First-principles data

single F-for-O substitution in a low-density model of amorphous InGaZnO4 at 5.53 g/cm³, averaged across sites, EF at the CBM, relative to half the F2 and half the O2 energies | HSE06 (relaxed in HSE06) (remark: a learned potential made the glass; not checked against measurements) | formation energy in charge state +1: -0.83 eV
CF2 adsorbed on Si-CH3-terminated a-SiO2 (4.1 Si-CH3 nm⁻²), molecularly adsorbed at 0.69 per nm² | r2SCAN+rVV10 (remark: not checked against measurements; one small patch, and a learned potential made the glass; at best metastable, as a reacted form is lower in r2SCAN+rVV10) | E_slab+ads − E_slab − E_ads,free: -0.36 eV
CHCHC(a) → CHC(a) + CH(a) on the ruthenium (0001) surface | optB88-vdW//rev-vdW-DF2 (remark: not checked against measurements) | reaction energy with each species adsorbed separately: -0.24 eV
bare α-Al2O3(0001), intact adsorbed HfI4, coverage 0.73 per nm² | r2SCAN on r2SCAN+rVV10 geometries (remark: at best metastable, as a reacted form is lower) | adsorbate-induced vacuum level shift relative to the adsorbate-free surface: 0.51 eV
monoclinic HfO2 (P21/c), Cd-on-Hf substitution (CdHf), μ_tot(q = -1) = 1 μB, μ_tot(q = -2) = 0 μB | HISS (remark: one charge is never the lowest (negative U)) | generalized coordinate change ΔQ, charge states -1/-2: 3.44 amu^½ Å | max. atomic displacement, -1/-2: 0.17 Å
NH3(a) → NH2(a) + H(a) on the Mo(110) surface with a preadsorbed oxygen density of 10.7 atoms/nm², slab area 1.12 × 10⁻¹⁴ cm² per cell | RPBE//rev-vdW-DF2 (remark: the layer has a lower arrangement that the search missed; the barrier may be too high, as the path starts above the reactants' lowest state; any barrier to entering the layer is left out) | transition-state energy referenced to the vapour-phase reactant: 0.56 eV